Simulation summary

gaseous Cr(CO)5(NH3), name: amminepentacarbonylchromium by ωB97X-D3(BJ) → shortest Cr-C distance (center to ligand) 1.852 Å, longest Cr-C distance (center to ligand) 1.904 Å, Cr-N distance 2.215 Å, smallest C-Cr-C angle 89 degrees, largest C-Cr-C angle 179 degrees, smallest C-Cr-N angle 90 degrees